Computed values

DFT-PBE run on Ga2BAs3 (space group Imm2), -3% biaxial strain in the (010) plane finished: energy relative to the unstrained cell = 20.94 meV/atom, mean in-plane stress, positive in tension = -5.630 GPa